Computed values

- (101) surface of α-cristobalite SiO2 with 4.9 Q³ silanols/nm², band of the Si-O stretch of OH bonded to Hf and Si (mixed with the torsion of OH bonded to Si; 2 modes per cell) at the reacting site after the step O-HfCl3* + H2O → O-HfCl2(OH)* + HCl (earlier: HfCl4 binds at O-H and loses Cl as HCl), A_cell = 1.6 nm²: DFT (PBEsol) (remark: such values missed their lab check in r2SCAN+rVV10; the product may have lower forms) harmonic vibrational frequency (intensity-weighted average) 828 1/cm